{"compound": "α-cristobalite SiO2(101) surface with 4.9 single silanol groups per nm²", "system": "loss peak (mostly the antisymmetric C-H stretch of CH3 bonded to Si) in the infrared difference spectrum (after less before, reacting groups only, field normal to the surface, 20 cm-1 line width) of the step O-SiMe3* + SiH2Cl2 → O-SiH2Cl* + SiMe3Cl (earlier: SiMe3(NMe2) binds at O-H and loses NMe2 as HNMe2), 1.6 nm² supercell", "method": "r²SCAN+rVV10", "remark": "such values missed their lab check in r2SCAN+rVV10; the product may have lower forms", "harmonic wavenumber [cm-1]": 3097}